DFT results

We ran HSE06 ΔSCF on r2SCAN+rVV10 geometries on a surface O atom (bonded to Si; accepting an H bond from O; 0.1 Å above the adsorbate-free surface's top heavy atom) beside reacted 1,3-dimethylimidazol-2-ylidene (turned into C5H9N2 (with H from the slab, with no bond to the surface)) on (OH + H)/Si(100)-(2×1) (one pair per dimer, all OH on one side of the row) (θ = 0.85 nm⁻²) (remark: other products may be lower) and found that its O 1s core ionization energy (relative to the vacuum level of the surface with no adsorbate, calibrated using one experimental peak) is 533.38 eV. When an inhibitor layer of acetic acid (bound by AcOH → C2H3O2* + H*) on clean (001) surface of C54-type TiSi₂ (in-plane cell area 1.57 nm², areal density of 0.6 molecules/nm²) is calculated with r2SCAN+rVV10 (remark: the slab has a lower form), the work function φ is 3.81 eV. We ran scalar-relativistic CCSD(T) on a free pair of neutral scandium and tantalum atoms (state: lowest found, energy reference: free atoms) (remark: not checked against measurements) and found that its potential energy of interaction with the atoms 0.9 Å apart is 219.6 eV. We ran r2SCAN on the V_Ge–As_Ge pair in tetragonal germania (charge-state-specific ground-state geometry) (remark: not checked against measurements) and found that its Ω_rel for q = -3 with EF at the valence-band maximum is 6.4 Å³, its relaxation volume at charge -3, Fermi level at the bottom of the conduction band is -18.3 Å³, its dΔE_f/dε for (001) in-plane biaxial strain (positive in tension), q = -3, εF = 0 at the VBM is -189 meV/% and its strain coefficient of the formation energy for uniaxial stress along [100], tension positive, charge state q = -3, EF = VBM is -50 meV/%. When the gas-phase reaction B(NH2)2(NMe2) → B(NH2)2 + NMe2 is calculated with PBE0-D3(BJ) (remark: not checked against measurements), the bond dissociation enthalpy (BDE) at 298 K is 447.2 kJ/mol and the reaction entropy at a temperature of 298 K and a pressure of 1 bar is 182 J/(mol K). We ran r2SCAN on Mg on In's site with added H near the interface of amorphous Al2O3 on bixbyite In2O3(001) (3.8 Å into the bixbyite In2O3 from interface 1) (remark: one site in one model; not checked against measurements) and found that its binding energy (positive if bound) relative to interstitial H 7.3 Å into the bixbyite In2O3 (Fermi level at the VBM of bixbyite In2O3) is 0.24 eV, its binding energy (positive if bound) relative to interstitial H 7.3 Å into the bixbyite In2O3 (Fermi level at mid-gap of bixbyite In2O3) is 0.62 eV and its binding energy (positive if bound) relative to interstitial H 7.3 Å into the bixbyite In2O3 (Fermi level at the CBM of bixbyite In2O3) is 0.62 eV. We ran ωB97M-V/SMD//B3LYP-D4 on the intermediate in the aqueous cleavage of the Al-F bond of AlF2(H2O)3-F by HF (3 further explicit waters, etchant at 1 mol/L, a path on which the metal first binds the new group; at this point: with the bond whole and a new group other than water on the metal) and found that its Wiberg index of the scissile Al–F bond to the leaving group is 0.48, its intrinsic atomic orbital partial charge on the central aluminum atom is 1.60 e and its charge of the departing F atom in the intrinsic atomic orbital basis is -0.64 e. When an H atom (of a hydroxyl; nearest O at 1.010 and 1.58 Å; its O has Ga at 1.85 Å (which has 4 O), Zn at 1.97 Å (4 O)) at interstitial H (charge -1; as a hydroxyl; nearest metals Zn at 2.4 Å, Ga at 2.4 Å, Zn at 2.4 Å, Zn at 2.7 Å and Zn at 2.7 Å) in a-Ga-Zn-O (cation ratio Ga:Zn = 1:2) is calculated with r2SCAN (remark: such values missed their lab check, which had only other elements; a learned potential made the glass; metals trap two of the electrons, and in HSE06 such forms are almost never as stable as charge +1), the ²H quadrupole coupling C_Q (eQV_zz/h) is 0.165 MHz and the EFG tensor asymmetry is 0.10. When the point defect Co_Ge in Ge1 Si3 [P-4m2, tetragonal] (chemically ordered alloy) is calculated with r2SCAN (remark: this charge state isn't settled), the dNN(Co–Si) at q = -1 is 2.23 Å and the Co displacement from the ideal lattice site, charge state -1 is 0.02 Å. We ran HSE06 on the point defect Cd_Si in sinoite (disilicon dinitride oxide) and found that its FWHM at 300 K of the luminescence from electron capture by a centre of charge -1 is 0.65 eV. We ran harmonic transition-state theory on optB88-vdW//rev-vdW-DF2 on HCO* dissociation to CH* + O* on Si-terminated RhSi(011), a MnP-type structure indexed with b < a < c (remark: the same calculation in rev-vdW-DF2 missed its lab check on barriers) and found that its log10(k1/s⁻¹), forward step, T = 200 °C is 1.3, its log10(k1/s⁻¹), forward step, T = 300 °C is 3.4, its log10(k1/s⁻¹), forward step, T = 400 °C is 4.9 and its log10 of the reverse rate coefficient in s⁻¹ per surface site at 300 °C, for unit coverages of the reacting species is 8.6. We ran B2GP-PLYP-D3(BJ)//ωB97X-D3(BJ) on the gas-phase ion-pair formation e⁻ + Nb(vinyl)Cl4 → NbCl4⁻ + C2H3⁺ + e⁻ (remark: not checked against measurements) and found that its thermodynamic threshold (T = 0 K) is 8.24 eV. We ran transition-state theory on HSE06-D3(BJ)//r2SCAN+rVV10 on the reaction [C5HF6O2]* + MoCl5 → Cl* + [C5HF6O2]MoCl4 at a full inhibitor layer of hexafluoroacetylacetone (enol) (bound by Hhfac + OH* → C5HO2F6* + H2O; 2.7 per nm²), less one molecule per cell, on a-Al₂O₃ (7.2 OH/nm²) (1.11 nm² slab cell, gas phase at 10 Pa) (remark: not checked against measurements; from a constrained structure, not a true saddle; one patch of a glass that a learned potential made; the separated products may be too high; the slab has a lower form; the true top may be higher; with estimated vibrations) and found that its log10(net TOF / s⁻¹) at 250 °C, without competing reactions is -7.4, its log10(net TOF / s⁻¹) at 400 °C, without competing reactions is -6.0 and its log10(net TOF / s⁻¹) at 550 °C, without competing reactions is -5.1. When an In atom (bonded to 6 O at 2.11 to 2.34 Å) in a-In-Ga-O (cation ratio In:Ga = 3:1) (no defects, quench #3) is calculated with r2SCAN with semicore states (remark: such values missed their lab check, which had only other elements; a learned potential made the glass), the ¹¹⁵In quadrupolar coupling constant C_Q is -177 MHz. When CH₂CH(CH)O(ads) → CH₂CH(C)O(ads) + H(ads) on the Mo(321) surface is calculated with r2SCAN+rVV10//rev-vdW-DF2 (remark: the same calculation in rev-vdW-DF2 missed its lab check), the ETS − EIS, with the adsorbed reactant as initial state is 0.29 eV. We ran r2SCAN with half a core hole on an O atom (neighbours In at 2.08 Å (which has 5 O), In at 2.12 Å (5 O), In at 2.33 Å (6 O), In at 2.34 Å (6 O)) in low-density non-crystalline InGaZnO₄ (mass density 5.53 g/cm³) (quenched, defect-free, sample ID 1, 1 eV broadening applied, energy calibrant: measured ZnO peak) (remark: not checked against measurements; a learned potential made the glass) and found that its O K-edge σ_abs at peak 1 of 3 is 1.36 Mb, its O K-edge XAS intensity at the top of peak 2 of 3 (as a cross section) is 0.71 Mb and its O K-edge XANES intensity at the top of peak 3 of 3 (as a cross section) is 0.70 Mb.